Calculated properties

Q: What does optB88-vdW//rev-vdW-DF2 give for the reaction Ti(CH3)2Cp2* → Ti(CH3)2(Cp)* + (Cp)* on Si-terminated C54-TiSi2(111) precovered with 3.9 N(CH3)2 per nm² (slab cell with a surface area of 1.82 nm²) (remark: the same calculation in rev-vdW-DF2 missed its lab check on clean surfaces' barriers; the search may have missed a lower arrangement of the layer; a lower path may have been missed; only an estimate, as no saddle converged)?
A: The activation energy from the adsorbed reactant is 2.99 eV and the TS energy vs. gas-phase reactant is 2.23 eV.